DFT results

PET-MAD-S 1.6 (machine-learned potential) gives Cu3Se2 (Cmm2) (biaxially strained by -3.6% in the (001) plane) an energy relative to the unstrained cell of 11.11 meV/atom and a mean in-plane stress, positive in tension of -2.810 GPa.
HSE03 gives a sheet of Mo3Se5S a calculated smallest direct gap of 1.785 eV.
PBEsol predicts that CdSSeZn (P3m1) (under 6 GPa pressure) has a change in volume of -7.972 %.
HSE06@PBE predicts that Se5Te3W4 (P3m1) (biaxially strained by +0.75% in the (0001) plane) has a calculated band gap of 0.6 eV.
PBEsol predicts that Nb2O8ScY (P2) (biaxially strained by +1.5% in the (001) plane) has a calculated smallest direct gap of 3.617 eV.
r2SCAN predicts that GaSb (I-4m2) (under 0.5 GPa pressure) has a density of states within about 0.2 eV of the Fermi level of 0.351 states/eV per atom and a mean Fermi velocity of 12.91 10⁵ m/s.
PBEsol gives Ge2PdPt (Pmc2_1) (uniaxial strain ε = +3% along [001]) a longest distance from Pt to its first shell of neighbours of 3.047 Å and a mean transverse strain of -1.142 %.
PBEsol gives Co2Fe3Ni (Cmmm) (uniaxial strain ε = +1.5% along [100]) a density of states within about 0.2 eV of the Fermi level of 0.981 states/eV per atom, a spin polarisation near the Fermi level of -72.90 %, a largest spin moment on one atom of 2.669 μB, an energy relative to the unstrained cell of 1.020 meV/atom and a uniaxial stress, positive in tension of 1.505 GPa.
GFN1-xTB (tight binding) predicts that CoNiSi4 (Imma) has an energy relative to the R-3m order of -2.003 meV/atom.
SCAN predicts that SSeW (P3m1) (remark: doubtful: it includes the strain energy of another functional's geometry) has an energy relative to the P-6m2 order of -3.076 meV/atom.
MACE-MPA-0 (machine-learned potential) gives Nb3Pd4Si4W (Pm) a shear modulus (Hill average) of 79.85 GPa, a Young's modulus (Hill average) of 213.5 GPa, a Poisson's ratio (Hill average) of 0.337, a longitudinal speed of sound in a polycrystal of 5.861 km/s, a transverse speed of sound in a polycrystal of 2.908 km/s and an elastic Debye temperature of 397.0 K.
revPBE gives Ge2Ni2Pd3SiV (Pm) (biaxially strained by -2.4% in the (001) plane) a magnetic moment of 0.2 μB/atom.
PBEsol predicts that Al2As6Ga3In (P31m) (biaxially strained by +0.8% in the (0001) plane) has a hole mass (harmonic mean over directions) of 0.097 m_e, an energy relative to the unstrained cell of 1.417 meV/atom and a mean in-plane stress, positive in tension of 1.188 GPa.
PBE gives theta-Al2O3 a calculated band gap of 4.5 eV. In experiments on Al2O3 (C2/m), the band gap is 7.4 eV (θ).
rigid-ion Morse (force field) predicts that MgCo7O8 (P3m1) (+1.5% uniaxial strain along [0001]) (remark: not the ground state) has a volume of 12 Å³/atom.
GW (G0W0 from PBE) predicts that BaCs2I6Sn (P4/m) has a calculated band gap of 2.7 eV.
PBEsol predicts that GePd2Si (P2_1) (biaxially strained by -2.4% in the (001) plane) has a volume of 15 Å³/atom.
PBE gives GaInSb2 (P3m1) (remark: doubtful) an elastic constant C44 of 18.61 GPa, a Poisson's ratio (Hill average) of 0.261, a Vickers hardness (empirical estimate) of 3.402 GPa, a longitudinal speed of sound in a polycrystal of 3.608 km/s, a transverse speed of sound in a polycrystal of 2.053 km/s and an elastic Debye temperature of 211.3 K.
PBEsol gives Al2GaInP4 (Pm) (uniaxially strained by +1.5% along [010], zero transverse strain) an electron effective mass of 0.27 m_e.
PBE predicts that h-FeLuO3 (P6_3cm) (uniaxial strain ε = -0.8% along [0001]) has a mean transverse strain of 0.278 %.
PBE gives MgO (Fm-3m) (at 4.5 GPa) a calculated band gap of 4.7 eV. When MgO (magnesia, Fm-3m) at ambient pressure is measured, the band gap is 7.8 eV.
r2SCAN+D3(BJ) predicts that Cl4MgZn (P-4m2) (uniaxial strain ε = +1% along [110]) (remark: doubtful) has a lattice constant c of 10.37 Å.
LDA predicts that PbTe (Cmcm) has an electron effective mass of 0.17 m_e. In experiments on PbTe (halite, Fm-3m), the electron mass is 0.21 m_e (density-of-states).
PBE+D3(BJ) gives Al4Se3S (P3m1) a lowest optical phonon at the zone centre (negative if imaginary) of 22.18 cm⁻¹ and a mean electronic relative permittivity of 6.537.